Computed values

Compound & Symmetry & System & Method & Result \\
\hline
InSn & C2/m, No. 12 & - & SevenNet-l3i5 (machine-learned potential) & energy of formation 0.0 eV per atom \\
InAl$_2$N$_3$ & P3m1, No. 156 & neutral indium vacancy defect (site 1 of 2), 36-atom cell, from the pure elements & SevenNet-l3i5 (machine-learned potential) & defect formation energy 5.5 eV \\